With HSE06, we obtain for a neutral missing manganese atom in a sheet of MnTaTe2 (32-site supercell) a density of states within about 0.4 eV of the Fermi level of 0.295 states/eV per atom, a spin polarisation near the Fermi level of -5.28 % and a largest spin moment on one atom of 3.436 μB.